DFT results

B3LYP-D4/C-PCM with 12 explicit outer waters predicts that [WO2(C4H4O6)(OH)]⁻ dissolved in water (octahedral, singlet, ligand bound by 1 alcohol O and 2 carboxyl O, protonated at alcohol O and carboxyl O; ligand, in any protonation state: L-tartrate) has a mean bond length from W to the ligand's alcohol O of 1.958 Å, a mean W–O_carboxyl distance of 2.333 Å, an average W–O(oxo) bond length of 1.750 Å, a ⟨r(W–O_OH)⟩ of 1.903 Å, a H-bond count with outer waters (solute as donor) of 3 and a number of hydrogen bonds donated to the solute by outer-shell water molecules of 8.
B3LYP-D4/C-PCM with 12 explicit outer waters gives [WO(C4H4O5)(OH)2](aq) (octahedral, singlet, ligand bound by 1 alcohol O and 2 carboxyl O, protonated at carboxyl O; ligand, in any protonation state: L-malate) a mean bond length from W to the ligand's alcohol O of 1.939 Å, a mean W–O_carboxyl distance of 2.235 Å, an average W–O(oxo) bond length of 1.720 Å, a ⟨r(W–O_OH)⟩ of 1.865 Å, a H-bond count with outer waters (solute as donor) of 3 and a number of hydrogen bonds donated to the solute by outer-shell water molecules of 5.